Simulation summary

- β-Si3N4(0001) terminated with 6.0 NH2/nm² and 6.0 NH/nm², etch step (*N)2(*NH)Si(NH2) + HF(g) → (*N)2(*NH)SiF + NH3(g) (HF replacing NH2, with a neighbouring group of the surface as the proton's relay), 1.50 nm² surface cell: HSE06-D3(BJ)//r²SCAN+rVV10 (remark: r2SCAN+rVV10 missed its lab check on barriers; a higher saddle may lie on the way; the saddle covers only a later part of the step; the saddle covers only part of the step) backward barrier from the adsorbed product state 2.23 eV
- an isolated pair of neutral Cr and Ga atoms, lowest electronic state found, the interaction energy over the bare nuclei's repulsion: scalar-relativistic r²SCAN (remark: not checked against measurements) screening function φ(1.2 Å) 0.00436, screening function φ(1.3 Å) 0.00304, screening function φ(1.4 Å) 0.00212, screening function φ(1.5 Å) 0.00148, screening function φ(1.6 Å) 0.00101, screening function φ(1.8 Å) 0.000387
- InGaZnO4 (amorphous, low density, 5.24 g/cm³), metal with a share of the trapped electrons at an O vacancy holding one H (charge -1; with two electrons trapped on metals): HSE06 on r²SCAN geometries (remark: such values missed their lab check; a learned potential made the glass; some sites may ionize in a larger cell; most sites are probably less stable than at charge +1) ⁶⁷Zn QCC magnitude (C_Q), avg. of 8 sites where the metal is Zn 23.2 MHz, ⁶⁷Zn NMR quadrupolar coupling magnitude abs(C_Q), lowest of 8 Zn sites 9.3 MHz, highest absolute value of C_Q(⁶⁷Zn) across 8 Zn-occupied sites 47.5 MHz, ⁶⁷Zn C_Q magnitude std. dev. (1σ, 8 Zn sites) 13.2 MHz, absolute ⁷¹Ga C_Q (mean of 7 sites where that metal is Ga) 23.0 MHz, ⁷¹Ga QCC magnitude (C_Q), min. of 7 sites where the metal is Ga 8.6 MHz
- TS of the addition channel leading to Mo(CH3O)(OH)Br2 in the gas-phase reaction of MoO2Br2 with CH4, reaction path with spin multiplicity 1: ωB97X-D3(BJ) bond-breaking H···C distance 1.70 angstrom, Mayer bond order of the scissile hydrogen–carbon bond 0.27, incipient H–O bond distance 1.05 angstrom, Mayer bond index for the forming H-O bond 0.73, incipient C–O bond distance 1.95 angstrom, Mayer bond index for the forming C-O bond 0.47
- diamond cubic Si (Fd-3m), Ca migration by the interstitial mechanism, path: the lowest for long-range travel, charge +2: r²SCAN (remark: this method missed its lab check) lowest principal value of the elastic dipole difference, saddle point minus orientation-averaged ground state (positive = expansive) -9.7 eV, intermediate principal component of the activation elastic dipole, saddle point minus orientation-averaged ground state (positive if it expands the crystal) 8.0 eV, highest principal value of the activation elastic dipole tensor (saddle point minus orientation-averaged ground state, positive for expansion) 8.0 eV
- [Sc(H2PO4)(H2O)5]²⁺(aq), octahedral, singlet, ligand bound by 1 phosphoryl O, protonated at phosphoryl O ×2; ligand, in any protonation state: phosphate: ωB97M-V/SMD//B3LYP-D4 with 12 explicit outer waters sum of IAO charges on the outer-shell water molecules 0.76 e
- hydroxylated monoclinic ZrO2(-111), with 2.3 terminal OH, 2.3 bridging OH and 2.3 H2O per nm², reaction O-H* + HfCl4 → O-HfCl3* + HCl (first ligand exchange), 1.33 nm² supercell: r²SCAN+rVV10 ZPE(TS) − ZPE(separated reactants) -0.09 eV, ZPE contribution to ΔE_rxn (separated products relative to separated reactants) -0.13 eV
- W (Im-3m), migration of the B interstitial, B2H6 and H2 partial pressures of 1 bar each, dilute-solution approximation, compound formation neglected: r²SCAN+rVV10 + harmonic transition-state theory on rescaled r²SCAN geometries and vibrations (remark: the same calculation in r2SCAN missed its lab check on diffusivities) log10 permeability in atoms/(m·s) at 100 °C -24.5, log10 permeability in atoms/(m·s) at 400 °C -1.2, log10 permeability in atoms/(m·s) at 800 °C 9.6